Q: What does LAK on r²SCAN geometries give for a Zn atom (bonded to 5 O; 2.68 Å from the defect) at an O vacancy (charge +2; the missing O was bonded to 2 In and 2 Zn; nearest metals In at 2.4 Å, In at 2.7 Å, Zn at 2.7 Å, Zn at 2.7 Å and Zn at 2.7 Å) in amorphous In-Zn mixed oxide with a molar In-to-Zn ratio of 1:1 (remark: such values missed their lab check; a learned potential made the glass)?
A: The C_Q(⁶⁷Zn) is 19.2 MHz.